{"formula": "BeHgZn3Se5", "sg": "C222", "case": "C2 order with 40% unlike pairs", "xc": "r²SCAN", "directional harmonic mean hole mass ⟨1/mh*⟩⁻¹ [m0]": 0.273}
{"formula": "HfCr₂In", "sg": "P4/mmm, #123", "xc": "r²SCAN", "remark": "not the ground state", "total magnetic moment per atom [μB per atom]": 1.25}
{"formula": "Cd7PbS7Se", "sg": "R3m", "xc": "HSE06", "theoretical band-gap energy [eV]": 1.79}
{"formula": "C29H23OP", "sg": "Cc", "case": "at 1 GPa", "xc": "HSE06+D3(BJ)", "theoretical band-gap energy [eV]": 4.42}
{"formula": "Pd₅Zn₄Al", "sg": "P4/mmm, #123", "xc": "r2SCAN+SOC", "heat of formation [eV atom⁻¹]": -0.65}
{"formula": "Sc₃VO₆", "sg": "R3, #146", "xc": "r²SCAN", "remark": "doubtful: two programs disagree under PBEsol", "extinction coefficient at 589 nm": 0.042, "extinction coefficient at 193 nm": 1.205}
{"formula": "NaCuSe", "sg": "P6₃/mmc, #194", "xc": "HSE06", "heat of formation [eV atom⁻¹]": -0.79}
{"formula": "RhNi₄", "sg": "I4/mmm, #139", "case": "+2% equibiaxial strain in (001)", "xc": "PBEsol", "relative change in the (001) interplanar spacing [%]": -2.638}